Simulation summary

[HSE06] Ca₄SiN₄ (P1̄): calculated band gap = 2.7 eV
[r²SCAN+rVV10] Y3AsTe2 (C2/m): interband ε2 (3 eV) = 5.0, interband ε2 (5 eV) = 9.6
[r²SCAN+rVV10] C13H16N2O2 (Cc): mean Bader charge (C) = 0.20 e, mean Bader charge (H) = 0.10 e, mean Bader charge (O) = -1.24 e, mean Bader charge (N) = -0.86 e
[r2SCAN] LaCu₃Ga₂ (Cmmm): width of hyperbolic range = 0.00 eV, mean interband ε2 from 800 to 2500 nm = 29
[r2SCAN] LaScGe₃ (P6₃/mmc): electrons per atom (filled shells, Ge 4s) = 1.4, band centre from the Fermi level (filled shells, Ge 4s) = -8.35 eV, electrons per atom (filled shells, Ge 4p) = 2.8, band centre from the Fermi level (filled shells, Ge 4p) = -2.52 eV
[r2SCAN] La₆PdAg₂ (Amm2): mean Bader charge (La) = 0.77 e, mean Bader charge (Pd) = -1.78 e, mean Bader charge (Ag) = -1.44 e
[r²SCAN+rVV10] stannite Cu₂CdSiTe₄: field gradient Vzz (Cu) = -0.48 ×10²¹ V/m², field gradient's asymmetry (Cu) = 0.00, quadrupole coupling size (Cu) = 2.56 MHz, highest NQR line (Cu) = 1.28 MHz, field gradient Vzz (Cd) = 3.50 ×10²¹ V/m², field gradient's asymmetry (Cd) = 0.00
[r2SCAN] Sc₆AuC₄ (Cmcm): interband ε2 (0.5 eV) = 14, interband ε2 (0.75 eV) = 19, interband ε2 (1 eV) = 23, interband ε2 (1.25 eV) = 19, interband ε2 (1.5 eV) = 16, interband ε2 (2 eV) = 15